First-principles data

* GeK2MgS4 (space group I-42m, no. 121): r2SCAN+D3(BJ)-ATM average volume per atom 23.4 Å3/atom
* Cl4La4SSe3 (space group Pm, no. 6), +2.4% biaxial strain in the (001) plane: DFT-PBEsol average volume per atom 24.6 Å3/atom